low-density amorphous InGaZnO4 (5.53 g/cm³), Zn atom (bonded to 4 O; 3.97 Å from the defect) at an O vacancy (charge 0; the missing O was bonded to 2 In and 1 Ga; nearest metals Ga at 1.8 Å, In at 1.8 Å, In at 2.7 Å, Ga at 2.9 Å and Zn at 3.3 Å) / LAK on r2SCAN geometries (remark: such values missed their lab check; a learned potential made the glass) / nuclear quadrupole coupling constant C_Q of ⁶⁷Zn -27.6 MHz